Computed values

r2SCAN predicts that the Ru₂Be₂Ga (210) surface in P4/mbm, #127 has a vacuum work function of 4.7 eV.
r2SCAN predicts that the (110) surface of V6FeAl in Pm-3 has a vacuum work function of 4.0 eV.
r2SCAN predicts that the (111) surface of TaW2 in Fmmm has a vacuum work function of 4.4 eV.
r2SCAN gives the Li₃Pd (100) surface in Fm3̄m, #225 a vacuum work function of 2.9 eV.
r2SCAN gives the monoclinic LaPt₂Ge₂ (001) surface in P2₁/c, #14 a vacuum work function of 4.1 eV.
r2SCAN predicts that the ordered Ta₂.₅Nb₂.₅Mo (401̄) surface in C2/m, #12 has a vacuum work function of 4.3 eV.
r2SCAN gives the ScZr₂Si₂ (110) surface in P4/mbm, #127 a vacuum work function of 3.1 eV.
PBEsol predicts that the (013) surface of Ni4B3 in Pnma (no spin) has a vacuum work function of 5.2 eV.
r2SCAN gives the (110) surface of LiTiCoGe in F-43m (no spin) a vacuum work function of 3.2 eV.
r2SCAN predicts that the Nb₂W₃Mo₄ (219) surface in I4/mmm, #139 has a vacuum work function of 4.0 eV.
r2SCAN gives the VFe₄Co (213) surface in P4/mmm, #123 a vacuum work function of 4.1 eV.
r2SCAN predicts that the TiNbSn (010) surface in Cmcm, #63 has a vacuum work function of 3.9 eV.
r2SCAN predicts that the Ce₂NiRh₃ (0001) surface in R3̄m, #166 has a vacuum work function of 2.8 eV.
r2SCAN predicts that the (01-11) surface of Sc3AgGa2 in P-3m1 has a vacuum work function of 3.5 eV.
r2SCAN predicts that the V₂ReOs (331) surface in Fm3̄m, #225 has a vacuum work function of 4.5 eV.
r2SCAN+D4 predicts that the (10-1) surface of Th2CI3 in C2/m has a vacuum work function of 3.7 eV.
r2SCAN predicts that the Tb₂Ir₂Ge (101) surface in C2/c, #15 has a vacuum work function of 3.6 eV.
r2SCAN gives the NdPt₃Ga₂ (112̄1) surface in P6/mmm, #191 a vacuum work function of 4.3 eV.
r2SCAN gives the (211) surface of ZrAu in P4/mmm a vacuum work function of 3.8 eV.
r2SCAN predicts that the Nb₂PdAl₃ (101̄0) surface in P6₃/mmc, #194 has a vacuum work function of 4.1 eV.
r2SCAN predicts that the MnFeGa₂ (111) surface in I4/mmm, #139 has a vacuum work function of 4.3 eV.
r2SCAN gives the Ni₃Si (213) surface in I4/mmm, #139 (no spin) a vacuum work function of 4.7 eV.
r2SCAN predicts that the (101) surface of CaPdSn in Pnma has a vacuum work function of 3.0 eV.
r2SCAN gives the HfPd (111) surface in Cmcm, #63 a vacuum work function of 4.1 eV.
r2SCAN+rVV10 gives the Th₂In (211) surface in I4/mcm, #140 a vacuum work function of 3.6 eV.
r2SCAN+rVV10 predicts that the Sc₅Sb₃ (101̄0) surface in P6₃/mcm, #193 has a vacuum work function of 4.1 eV.
r2SCAN predicts that the (001) surface of Ca5Zn3 in I4/mcm has a vacuum work function of 3.2 eV.
r2SCAN gives the triclinic Mn₄Al₁₁ (110) surface a vacuum work function of 4.0 eV.
r2SCAN gives the ordered Ta₀.₅Nb₂.₅C₂ (100) surface in C2/m, #12 a vacuum work function of 4.2 eV.
r2SCAN gives the V₂Cu (012) surface in P2₁/m, #11 a vacuum work function of 4.2 eV.
r2SCAN gives the Zr₄NiZn (001) surface in I422, #97 (no spin) a vacuum work function of 4.0 eV.
r2SCAN predicts that the Fe₄Co₅ (001) surface in I4/mmm, #139 has a vacuum work function of 4.0 eV.